delta-TiN by rev-vdW-DF2 → minimum N-N distance 2.991 angstrom, closest N-Ti contact 2.115 angstrom, minimum Ti-Ti distance 2.991 angstrom